formula & system & functional & result \\
\hline
[Ga(C$_3$H$_3$O$_4$)(H$_2$O)$_5$]²⁺(aq) & octahedral, singlet, ligand bound by 1 carboxyl O, protonated at carboxyl O; ligand, in any protonation state: malonate & ωB97M-V/SMD//B3LYP-D4 with no outer waters & intrinsic atomic orbital charge on Ga 1.39 e; intrinsic atomic orbital charge on the malonate ligand -0.48 e; mean intrinsic atomic orbital charge per water ligand 0.22 e; intrinsic atomic orbital charge on the most positive H 0.456 e \\
[Ga(C$_2$H$_3$N$_3$)$_2$(H$_2$O)$_4$]3+ in water & octahedral, singlet, ligand bound by 2 ring N, protonated at ring N ×2; ligand, in any protonation state: 1,2,4-triazole & ωB97M-V/SMD//B3LYP-D4 with no outer waters & intrinsic atomic orbital charge on Ga 1.32 e; mean intrinsic atomic orbital charge per 1,2,4-triazole ligand 0.39 e; mean intrinsic atomic orbital charge per water ligand 0.23 e; intrinsic atomic orbital charge on the most positive H 0.453 e \\